monoclinic HfScCu$_{2}$Si$_{2}$ (space group P2$_{1}$/m) was studied in vdW-DF-C09, where its density of states within about 0.4 eV of the Fermi level equals 0.444 states/eV per atom.
Within DFT-PBEsol, monoclinic Pr$_{2}$MnIr$_{2}$ (space group C2/m) is found to have a density of states within about 0.4 eV of the Fermi level of 2.924 states/eV per atom, a spin polarisation near the Fermi level of 73.43 % and a largest spin moment on one atom of 3.131 μB.
tetragonal Pt$_{4}$Ni$_{3}$Sn (space group I4/mmm) (non-spin-polarized) was studied in DFT-PBEsol, where its density of states within about 0.4 eV of the Fermi level equals 1.375 states/eV per atom and its energy relative to the ferromagnetic start equals 16.42 meV per Ni atom.
Within N12, monoclinic Mg$_{2}$PdAu$_{3}$Zn$_{10}$ (space group Cm) is found to have a density of states within about 0.4 eV of the Fermi level of 0.286 states/eV per atom.
rhombohedral Cu$_{2}$Cr$_{3}$TaS$_{8}$ (space group R$\bar{3}$m) was studied in PBEsol+SOC (remark: not the ground state), where its density of states within about 0.4 eV of the Fermi level equals 0.300 states/eV per atom, its largest spin moment on one atom equals 2.867 μB and its largest orbital moment on one atom, in size equals 0.022 μB.
orthorhombic HfVNi$_{4}$ (space group Pmmn) (fixed VMoNi$_{4}$ cell) was studied in DFT-PBEsol, where its density of states within about 0.4 eV of the Fermi level equals 0.827 states/eV per atom.
trigonal ordered HfSe$_{1.75}$Te$_{0.25}$ (space group P3m1) ((0001) biaxial strain, ε = -4.5%) was studied in rVV10, where its density of states within about 0.4 eV of the Fermi level equals 0.206 states/eV per atom, its energy relative to the unstrained cell equals 41.92 meV/atom and its mean in-plane stress, positive in tension equals -6.045 GPa.
orthorhombic NbMoWReSe$_{8}$ (space group Pmm2) ((010) biaxial strain, ε = +0.75%) was studied in HSE06+D3(BJ), where its density of states within about 0.4 eV of the Fermi level equals 0.264 states/eV per atom, its energy relative to the unstrained cell equals 1.312 meV/atom and its mean in-plane stress, positive in tension equals 1.543 GPa.
tetragonal Ti$_{6}$MoCu (space group I4/mmm) was studied in hybrid DFT (HSE06), where its density of states within about 0.4 eV of the Fermi level equals 0.898 states/eV per atom.
Within DFT (r2SCAN), orthorhombic Ca$_{4}$ZnCu$_{5}$In$_{2}$ (space group Amm2) is found to have a density of states within about 0.4 eV of the Fermi level of 0.427 states/eV per atom.
rhombohedral Nb$_{6}$Au$_{7}$ (space group R$\bar{3}$m) was studied in DFT-PBEsol, where its density of states within about 0.4 eV of the Fermi level equals 1.017 states/eV per atom.
BaBiPS4 (space group C2/m) was studied in TM, where its density of states within about 0.4 eV of the Fermi level equals 0.317 states/eV per atom.